DFT results

- Cs2KO12Pu3 [No. 166]: r2SCAN shifted to the HSE06 gap n(E ⊥ c) at 589 nm 2.43, refractive index nc at 589 nm 2.08
- BaF8Sb2 [No. 12]: r2SCAN+rVV10 shifted to the HSE06 gap 589 nm refractive index for polarization 15° off the c-axis 1.65, refractive index for 589 nm light polarised at an angle of 25° to the a-axis 1.73, refractive index at 589 nm for light polarized along b 1.74
- F8Li2NaTi [No. 10]: r2SCAN shifted to the HSE06 gap 589 nm refractive index for polarization 39° off the c-axis 1.46, refractive index at 589 nm for light polarized along b 1.48, refractive index for 589 nm light polarised at an angle of 39° to the a-axis 1.62
- CoGa2GeO6 [No. 15]: r2SCAN+U shifted to the HSE06 gap refractive index for 589 nm light polarised at an angle of 5° to the a-axis 1.93, refractive index at 589 nm for light polarized along b 1.96, refractive index approximately perpendicular to (001) at a wavelength of 589 nm 1.96
- Br8MnSr3 [No. 21]: r2SCAN+U+rVV10 shifted to the HSE06 gap index of refraction along a at a wavelength of 589 nm 1.74, refractive index at 589 nm for light polarized along b 1.75, refractive index nc at 589 nm 1.76
- BaO3Si [No. 15]: r2SCAN shifted to the HSE06 gap refractive index at 589 nm for light polarized along b 1.64, index of refraction along a at a wavelength of 589 nm 1.64, refractive index along c* at a wavelength of 589 nm 1.66 [measured: BaO3Si (P212121): refractive index = 1.67]
- AsBa2GaO [No. 11]: r2SCAN+rVV10 shifted to the HSE06 gap refractive index along c* at a wavelength of 589 nm 2.57, refractive index at 589 nm for light polarized along b 3.60, index of refraction along a at a wavelength of 589 nm 3.12
- F5GaZn [No. 71]: r2SCAN shifted to the HSE06 gap index of refraction along a at a wavelength of 589 nm 1.46, refractive index at 589 nm for light polarized along b 1.45, refractive index nc at 589 nm 1.46
- FeO4W [No. 65]: r2SCAN+U shifted to the HSE06 gap index of refraction along a at a wavelength of 589 nm 2.90, refractive index at 589 nm for light polarized along b 2.87, refractive index nc at 589 nm 2.71 [measured: FeO4W (ferberite, P2/c): refractive index = 2.305 (single listed value for biaxial crystal)]
- BaBi2Na2Rb2 [No. 166]: r2SCAN shifted to the HSE06 gap+SOC n(E ⊥ c) at 589 nm 2.80, refractive index nc at 589 nm 2.75
- Cd2K4PbSn [No. 38]: r2SCAN shifted to the HSE06 gap+SOC index of refraction along a at a wavelength of 589 nm 4.30, refractive index at 589 nm for light polarized along b 2.38, refractive index nc at 589 nm 4.14
- Cd3CoCl8 [R-3m]: r2SCAN+U+rVV10 shifted to the HSE06 gap n(E ⊥ c) at 589 nm 1.89, refractive index nc at 589 nm 1.83
- I12La6NaOs [No. 148]: r2SCAN+rVV10 shifted to the HSE06 gap n(E ⊥ c) at 589 nm 2.42, refractive index nc at 589 nm 2.54
- C16H32CoN6O14 [No. 2]: r2SCAN+rVV10 shifted to the HSE06 gap refractive index for 589 nm light polarised at an angle of 24° to the a-axis 1.49, 589 nm refractive index for polarization 38° off the c-axis 1.72, 589 nm refractive index for polarization 53° off the c-axis 1.74
- C28H22CuN8O6 [P-1]: r2SCAN+rVV10 shifted to the HSE06 gap refractive index at 589 nm in a direction 44° from the b axis 1.55, refractive index at 589 nm in a direction 46° from the b axis 1.93, refractive index for 589 nm light polarised at an angle of 39° to the a-axis 2.14
- AsBi3O7 [No. 160]: r2SCAN shifted to the HSE06 gap+SOC n(E ⊥ c) at 589 nm 2.31, refractive index nc at 589 nm 2.42